First-principles data

[r2SCAN] rhombohedral Ta4V9 (space group R-3m), (11-20)-oriented surface: surface energy per unit area = 2.66 J/m^2
[r2SCAN] YPd4Si2 (space group P42/mnm), (311) surface: surface energy per unit area = 1.58 J/m^2
[r2SCAN+D4] monoclinic TaSe3 (space group P21/m), (001)-oriented surface: surface energy per unit area = 0.22 J/m^2
[r2SCAN] tetragonal ZrCuGe2 (space group P4/nmm), (103)-oriented surface: surface energy per unit area = 1.53 J/m^2